Calculated properties

[HSE06 hybrid DFT] cubic zinc peroxide in Pa-3: cell parameter a = 4.885 Å [measured: a = 4.871 Å (cubic, X-ray diffraction)]
[HSE06 hybrid DFT] triclinic Cr3Ag3Rb6SeCl17 in P1 (remark: doubtful): calculated width of the largest electronic gap close to E_F = 1.383 eV, calculated energy of the lowest unoccupied state relative to the highest occupied state = 1.383 eV, largest atomic spin magnetic moment = 3.011 μB